- LaPt2GeSn (#25), uniaxial strain ∥ [001]: -1.5%: DFT-PBEsol longest Ge–neighbour distance in the first coordination sphere 2.605 angstrom
- Mn2PdZn (#123), +2.4% biaxial strain parallel to (001), zero out-of-plane strain: DFT-PBEsol (remark: not the ground state) magnetization M 1.99 μB/atom
- cassiterite (tin dioxide), external pressure of 4 GPa: rSCAN theoretical E_g 1.80 eV; vs experiment: SnO2 (rutile, P42/mnm) at ambient pressure: band gap = 3.6 eV (single crystal)
- Ir3Co3Al2 (#187): revPBE theoretical E_g 0.00 eV
- MgZn3O4 (#25): DFT-PBE longest O–neighbour distance in the first coordination sphere 2.011 angstrom
- Mn2CoPt (P4/mmm), on the lattice of Mn2CoNi: DFT (LDA) average DOS within approximately ±0.2 eV of the Fermi level 1.508 states/eV per atom, average band velocity magnitude at E_F 2.239 10⁵ m/s, spin polarization P close to the Fermi level -5.96 %, max. atomic spin moment m_s 2.394 μ_B
- InGa2Al2Sb5 (#8), ε_biax = +2.4% in the (010) plane: DFT-PBE cell parameter a 15.13 angstrom, cell parameter along the b axis 4.405 angstrom, length of lattice vector c 11.18 angstrom, ρ_calc 4.697 g/cm3, nearest-neighbor distance averaged over all atoms 2.737 angstrom, shortest Ga–X distance (X in the first shell) 2.718 angstrom
- 9R-barium germanate (#166): DFT (LDA) (remark: doubtful: it includes the strain energy of another functional's geometry) energy relative to the P63/mmc phase -39.53 meV per atom
- In2GaPAs2 (#119): DFT (LDA) bulk modulus 65 GPa
- ZnBi2MnO6 (#146): PBE+U max. atomic spin moment m_s 3.160 μ_B
- B2Te5 (#87): DFT-PBE bulk modulus 20 GPa
- Cd2SSe (#160), ε_biax = +0.5% in the (0001) plane: Stillinger-Weber (force field) strain energy per atom 0.508 meV per atom, average in-plane stress (σ_xx + σ_yy)/2 (tensile > 0) 0.617 GPa
- WMo2NbTe8 (#6): PBE+D3(BJ) volume per atom 24.2 Å3/atom
- HfZrS4 (#164), ε_biax = -0.8% in the (0001) plane: HSEsol theoretical E_g 1.36 eV
- Al2PAs (#115): GW (G₀W₀@LDA) theoretical E_g 1.89 eV
- Ni2PdIn3 (#65), ε_biax = +2% in the (001) plane: BLYP average DOS within approximately ±0.2 eV of the Fermi level 0.542 states/eV per atom